Simulation summary

We ran rev-vdW-DF2 on the decomposition of surface-bound CHCHC to surface-bound CHC and CH on silicon-terminated Mo5Si3(110) and found that its C-C distance in the transition state (breaking bond) is 1.91 Å, its magnitude of the transition state's imaginary frequency (rigid slab) is 441 cm-1, its net Bader charge on the adsorbate in the transition state is -2.61 e and its zero-point correction to the forward barrier is -0.09 eV.